DFT results

Q: What does MACE-MPA-0+D3(BJ) (machine-learned potential) give for Ga6As5Sb in P3m1 (remark: without LO-TO splitting)?
A: The highest optical phonon frequency at Γ is 261 cm^-1.